DFT results

Formula, Case, Functional, Remark, Thermochemical onset at 0 K [eV]
the gas-phase dissociative ionization e⁻ + IrH(PF3) → IrH⁺ + PF3 + 2 e⁻, -, PBE0-D3(BJ)//ωB97X-D3(BJ), "not checked against measurements; includes a large, rough spin-orbit shift", 11.11
the gas-phase ion-pair formation e⁻ + SiH(NEt2)2 → Si(NEt2)2⁺ + H⁻ + e⁻, -, B2GP-PLYP-D3(BJ)//ωB97X-D3(BJ), not checked against measurements, 8.40
gas-phase dissociative electron attachment e⁻ + SnMe2Br → SnMeBr⁻ + CH3, -, r2SCAN-D4//ωB97X-D3(BJ), not checked against measurements, -0.03
gas-phase dissociative electron attachment e⁻ + SiCpF → SiF⁻ + Cp, -, CCSD(T)//ωB97X-D3(BJ), not checked against measurements, 2.44
dissociative ionization of gaseous CH2(SiCl3)2 by electron impact to give SiCl3CH2 + SiCl3⁺ + 2 e⁻, parent molecule: bis(trichlorosilyl)methane, r2SCAN-D4//ωB97X-D3(BJ), not checked against measurements, 11.57
the gas-phase dissociative electron attachment e⁻ + SiF3(SMe) → SiF3 + SMe⁻, -, PBE0-D3(BJ)//ωB97X-D3(BJ), not checked against measurements, 2.18
electron-impact ion-pair formation from gas-phase TeCl(SH) giving Te(SH)⁺ and Cl⁻, -, r2SCAN-D4//ωB97X-D3(BJ), not checked against measurements; a ground state's spin is unsure, 7.49
electron-induced dipolar dissociation of gaseous Si(SiH3)2 into Si(SiH3)⁺ and SiH3⁻, -, CCSD(T)//ωB97X-D3(BJ), not checked against measurements, 8.93
the gas-phase dissociative electron attachment e⁻ + PCl2(NEtMe) → PCl(NEtMe)⁻ + Cl, -, PBE0-D3(BJ)//ωB97X-D3(BJ), not checked against measurements, 2.35
gas-phase dissociative electron attachment e⁻ + Ti(iPr)Cl3 → Ti(iPr)Cl2⁻ (rearranged) + Cl, -, PBE0-D3(BJ)//ωB97X-D3(BJ), not checked against measurements, 2.83
the gas-phase dissociative electron attachment e⁻ + (CF3CO)2O → CF3C(O)OC(O)CF2⁻ + F, parent molecule: trifluoroacetic anhydride, r2SCAN-D4//ωB97X-D3(BJ), not checked against measurements, 2.18
the gas-phase dissociative ionization e⁻ + WCp(CO)2 → WCp(CO)⁺ + CO + 2 e⁻, -, PBE0-D3(BJ)//ωB97X-D3(BJ), not checked against measurements; a ground state's spin is unsure, 9.14